- amorphous In-Ga-Zn oxide (In:Ga:Zn = 1:4:1), O atom (bonded to 1 In and 3 Ga; to 1 In and 2 Ga without the defect; 2.75 Å from the defect) at interstitial H (charge -1; as a hydroxyl; nearest metals Ga at 2.4 Å, Ga at 2.4 Å, Ga at 2.5 Å, In at 2.7 Å and In at 2.9 Å): HSE06 on r²SCAN geometries (remark: such values missed their lab check; a learned potential made the glass; metals trap two of the electrons, and in HSE06 such forms are almost never as stable as charge +1; includes a lasting rearrangement of the glass) ¹⁷O quadrupolar coupling constant C_Q 3.12 MHz
- HfO2 + 6.25 at.% Lu (cation basis), orthorhombic Pbca, antipolar, with 1.56% of O sites empty to balance the dopant charge, unstressed, disorder represented by a single Hf30Lu2O63 quasirandom cell: r²SCAN+rVV10 (remark: not checked against measurements) energy difference from the polar Pca2_1 phase, E − E(Pca2_1) -15.3 meV per formula unit
- wurtzite-type AlN with zinc substituted on 8.33% and silicon on 8.33% of the cation sites, biaxially strained (0%) (0001) film, single Al40Zn4Si4N48 SQS, coherent polarization reversal through the layered hexagonal phase: r²SCAN+rVV10 volume per cation at the transition state 18.60 Å^3, c/a at the transition state 1.441, calculated energy gap (at the transition state) 3.8 eV
- isolated neutral Cl–Pd diatomic system, lowest-energy electronic solution found, vs. two non-interacting atoms: scalar-relativistic MP2 (remark: not checked against measurements) interaction energy at a separation of 1.3 Å 24.72 eV, interaction energy at a separation of 1.4 Å 14.64 eV, interaction energy at a separation of 1.5 Å 8.096 eV, interaction energy at a separation of 1.6 Å 3.915 eV, interaction energy at a separation of 1.8 Å -0.404 eV, interaction energy at a separation of 2 Å -2.034 eV
- Si2H6 adsorbed on hydroxylated monoclinic HfO2(-111) with 2.3 × 10¹⁴ terminal and 2.3 × 10¹⁴ bridging OH per cm², associative (non-dissociative) adsorption at 0.76 nm⁻²: r²SCAN+rVV10 (remark: some Bader basins are ill defined) adsorbate net charge from Bader analysis 0.19 e
- zincblende indium monoarsenide: DFT-PBEsol As–In distance to the 4 nearest In neighbors 2.65 Å
- In-Ga-O in the amorphous phase (In:Ga at. ratio 2:1), In atom (bonded to 6 O; 3.61 Å from the defect) at interstitial H (charge +1; as a hydroxyl; nearest metals In at 2.4 Å, In at 2.6 Å, In at 2.7 Å, In at 2.7 Å and Ga at 2.9 Å): DFT-r2SCAN (remark: such values missed their lab check, which had only other elements; a learned potential made the glass) C_Q(¹¹⁵In) -164 MHz, quadrupolar asymmetry parameter ηQ 0.26
- Si(111) with a monolayer of hydrogen (one H bound to each top Si), reaction Si-H* + BCl3 → Si-BCl2* + HCl (ligand exchange on a hydrogen-ended surface), cell area 1.15 nm²: HSE06-D3(BJ)//r²SCAN+rVV10 with a CCSD(T) cluster correction (remark: not checked against measurements) activation energy from the adsorbed state 1.85 eV, E(TS) − E(separated reactants) 1.54 eV, reverse activation energy relative to the adsorbed products 1.18 eV, overall barrier Eb (biggest climb from any state to a downstream state, up to and including desorption) 1.85 eV